Within transition-state theory with Eckart tunneling on PW6B95-D3(BJ)//ωB97X-D3(BJ), the gas-phase ligand exchange Co(Me-amd)2 + Al(CH3)3 → Co(Me-amd)(CH3) + Al(Me-amd)(CH3)2 (Me-amd: N,N'-dimethylacetamidinate) (remark: not checked against measurements; in ωB97M-V at 300 °C it's limited by collisions, so only an upper bound; overstated, as the saddle lies below the reactants) is found to have a log10 k at 100 °C (high-pressure limit, k in cm³ molecule⁻¹ s⁻¹) of -9.5, a log10 k at 200 °C (high-pressure limit, k in cm³ molecule⁻¹ s⁻¹) of -9.5, a log10 k at 300 °C (high-pressure limit, k in cm³ molecule⁻¹ s⁻¹) of -9.6 and a log10 k at 400 °C (high-pressure limit, k in cm³ molecule⁻¹ s⁻¹) of -10.2.
Within transition-state theory with Eckart tunneling on PBE0-D3(BJ)//ωB97X-D3(BJ), the reaction of MoO₂(CH₃O)Br with CH₃OH to form MoO₂(CH₃O)₂ and HBr in the gas phase (remark: the same calculation in ωB97M-V missed its lab check on rates) is found to have a log10 k at 100 °C (high-pressure limit, k in cm³ molecule⁻¹ s⁻¹) of -18.4, a log10 k at 200 °C (high-pressure limit, k in cm³ molecule⁻¹ s⁻¹) of -17.6, a log10 k at 300 °C (high-pressure limit, k in cm³ molecule⁻¹ s⁻¹) of -17.1 and a log10 k at 400 °C (high-pressure limit, k in cm³ molecule⁻¹ s⁻¹) of -16.7.
Within transition-state theory with Eckart tunneling on PBE0-D3(BJ)//ωB97X-D3(BJ), gas-phase ligand exchange between WOCl₄ and GeH₄ to form WH(O)Cl₃ and GeH₃Cl (remark: not checked against measurements; part of the path wasn't followed, so the barrier may be higher) is found to have a log10 k at 100 °C (high-pressure limit, k in cm³ molecule⁻¹ s⁻¹) of -26.1, a log10 k at 200 °C (high-pressure limit, k in cm³ molecule⁻¹ s⁻¹) of -23.4, a log10 k at 300 °C (high-pressure limit, k in cm³ molecule⁻¹ s⁻¹) of -21.6 and a log10 k at 400 °C (high-pressure limit, k in cm³ molecule⁻¹ s⁻¹) of -20.3.
Within transition-state theory with Eckart tunneling on PBE0-D3(BJ)//ωB97X-D3(BJ), the gas-phase protolysis Ir(acac)3 + HI → Ir(acac)2I + Hacac (Hacac: acetylacetone (enol), acac: acetylacetonate) (remark: the same calculation in ωB97M-V missed its lab check on rates) is found to have a log10 k at 100 °C (high-pressure limit, k in cm³ molecule⁻¹ s⁻¹) of -26.0, a log10 k at 200 °C (high-pressure limit, k in cm³ molecule⁻¹ s⁻¹) of -23.3, a log10 k at 300 °C (high-pressure limit, k in cm³ molecule⁻¹ s⁻¹) of -21.5 and a log10 k at 400 °C (high-pressure limit, k in cm³ molecule⁻¹ s⁻¹) of -20.3.
Within transition-state theory with Eckart tunneling on r2SCAN-D4//ωB97X-D3(BJ), the gas-phase silylation Hf(N(CH3)2)4 + Si2H6 → Hf(N(CH3)2)3(SiH3) + SiH3N(CH3)2 (remark: not checked against measurements) is found to have a log10 k at 100 °C (high-pressure limit, k in cm³ molecule⁻¹ s⁻¹) of -24.6, a log10 k at 200 °C (high-pressure limit, k in cm³ molecule⁻¹ s⁻¹) of -22.8, a log10 k at 300 °C (high-pressure limit, k in cm³ molecule⁻¹ s⁻¹) of -21.6 and a log10 k at 400 °C (high-pressure limit, k in cm³ molecule⁻¹ s⁻¹) of -20.8.
Within transition-state theory with Eckart tunneling on r2SCAN-D4//ωB97X-D3(BJ), the gas-phase ligand exchange VOCl3 + SiH2I2 → VOCl2I + SiH2ClI (remark: not checked against measurements) is found to have a log10 k at 100 °C (high-pressure limit, k in cm³ molecule⁻¹ s⁻¹) of -29.0, a log10 k at 200 °C (high-pressure limit, k in cm³ molecule⁻¹ s⁻¹) of -26.2, a log10 k at 300 °C (high-pressure limit, k in cm³ molecule⁻¹ s⁻¹) of -24.3 and a log10 k at 400 °C (high-pressure limit, k in cm³ molecule⁻¹ s⁻¹) of -22.9.
Within transition-state theory with Eckart tunneling on ωB97M-V//ωB97X-D3(BJ), the ligand-exchange reaction SiH₂(CH₃)₂ + SiH₄ → SiH₃CH₃ + SiH₃CH₃ in the gas phase (remark: not checked against measurements) is found to have a log10 k at 100 °C (high-pressure limit, k in cm³ molecule⁻¹ s⁻¹) of -54.3, a log10 k at 200 °C (high-pressure limit, k in cm³ molecule⁻¹ s⁻¹) of -45.7, a log10 k at 300 °C (high-pressure limit, k in cm³ molecule⁻¹ s⁻¹) of -40.0 and a log10 k at 400 °C (high-pressure limit, k in cm³ molecule⁻¹ s⁻¹) of -36.0.
Within transition-state theory with Eckart tunneling on PBE0-D3(BJ)//ωB97X-D3(BJ), the gas-phase protolysis Ti(OH)2Br2 + H2O → Ti(OH)3Br + HBr (remark: the same calculation in ωB97M-V missed its lab check on rates) is found to have a log10 k at 100 °C (high-pressure limit, k in cm³ molecule⁻¹ s⁻¹) of -16.4, a log10 k at 200 °C (high-pressure limit, k in cm³ molecule⁻¹ s⁻¹) of -15.8, a log10 k at 300 °C (high-pressure limit, k in cm³ molecule⁻¹ s⁻¹) of -15.4 and a log10 k at 400 °C (high-pressure limit, k in cm³ molecule⁻¹ s⁻¹) of -15.1.